Simulation summary

| Formula | Symmetry | Method | Bulk modulus [GPa] |
|---|---|---|---|
| trigonal HfSeS | #156 | r2SCAN+D4 | 32 |
| rhombohedral BAsO₃ | #146 | r2SCAN+rVV10 | 36 |
| triclinic Ca₅SnSi₂O₈I₄ | #1 | r2SCAN | 36 |
| trigonal TlNbO₂F₂ | #157 | r2SCAN+rVV10 | 42 |
| hexagonal Ti₆Ru₆AsP₅ | #189 | r2SCAN+rVV10 | 235 |
| monoclinic W₂HCl₅ | #8 | r2SCAN+U+rVV10 | 21 |
| trigonal ScZr₄B₄C₃ | #164 | PBEsol | 223 |
| orthorhombic Li₆WNiAs₄ | #23 | r2SCAN+rVV10 | 52 |
| TaMoB2 | Amm2 | r2SCAN | 312 |
| monoclinic In₃GaS₄ | #11 | r2SCAN+rVV10 | 34 |
| MnGeO4 | Cmmm | r2SCAN+U | 251 |
| triclinic Sm₇Mo₇O₃₀ | #2 | r2SCAN+U | 143 |
| tetragonal Zn₄Ge₃Se₁₀ | #122 | r2SCAN+rVV10 | 43 |
| monoclinic LaIrB | #14 | PBEsol | 119 |
| Cs2TlCu3O3 | I-4 | r2SCAN+U | 19 |
| triclinic Na₂SbAsSeS₃ | #1 | r2SCAN+rVV10 | 22 |